Computed values

| compound | space group | functional | bulk modulus [GPa] |
|---|---|---|---|
| silver nickel manganese oxide (Ag2NiMnO4) | P2/m, No. 10 | r2SCAN+U | 153 |
| intermetallic HfNiBi | F-43m, No. 216 | r2SCAN meta-GGA | 117 |
| zirconium gallium antimonide (Zr2GaSb3) | P-4m2, No. 115 | r2SCAN meta-GGA | 97 |
| sodium silver antimonide (Na2AgSb) | Cmcm, No. 63 | r2SCAN+rVV10 | 28 |
| Sc4SiTe3 | P2/c, No. 13 | r2SCAN+rVV10 | 69 |
| bismuth gallium oxide (BiGaO4) | Cmmm, No. 65 | r2SCAN meta-GGA | 181 |
| intermetallic TiMoTc | Cmcm, No. 63 | r2SCAN+rVV10 | 238 |
| Sc3GeSe2 | Immm, No. 71 | r2SCAN meta-GGA | 84 |
| intermetallic Gd4Mg3Rh2 | P2/m, No. 10 | r2SCAN meta-GGA | 49 |
| HgGa4Sb4Te | R3m | r2SCAN+rVV10 | 53 |
| HgAs2O6 | P-31m, No. 162 | r2SCAN meta-GGA | 146 |
| intermetallic Mg4NiRh3 | R-3m, No. 166 | r2SCAN meta-GGA | 121 |
| intermetallic CrGa2 | P4/mmm, No. 123 | r2SCAN meta-GGA | 73 |
| cesium potassium gold antimonide (CsK2Au3Sb2) | R-3m, No. 166 | r2SCAN+rVV10 | 24 |
| intermetallic V6MnGa | P4/mmm, No. 123 | r2SCAN meta-GGA | 140 |
| Zr2AlN MAX phase | - | r2SCAN meta-GGA | 151 |